DD-RSH-CAM gives indium-site tin in ordered In1.75Ga0.25O3 in C2/c (at (0, 0.71, 0.25) on a 4e lattice site) a donor level (+1/0) above E_v of 3.73 eV and a donor level (+1/0) below E_c of 0.02 eV.

r2SCAN with HSE06 band edges gives the gallium vacancy in ordered CuGa0.5Al0.5Se2 in I-42m (remark: further charges may be stable) a number of unpaired electrons in the -1 charge state of 0.00 and a number of unpaired electrons in the -2 charge state of 1.